Simulation summary

Q: What does MN15-L give for TiAuGeSi (P4/nmm) (remark: doubtful)?
A: The index of refraction at 589 nm is 3.562 and the extinction coefficient at 589 nm is 3.724.

Q: What does r2SCAN give for AlAu₂BaGa (P2₁/m, No. 11) (2 + 2 superlattice) (remark: doubtful)?
A: The index of refraction at 589 nm is 2.378.

Task: estimate the r2SCAN result for BaSiGe (P2/m) (1 + 1 superlattice) (remark: doubtful: two programs disagree under PBEsol).
Answer: index of refraction at 589 nm 3.748

Q: What does mTASK give for SrCdBiH (P4/nmm) (remark: doubtful)?
A: The index of refraction at 589 nm is 3.633.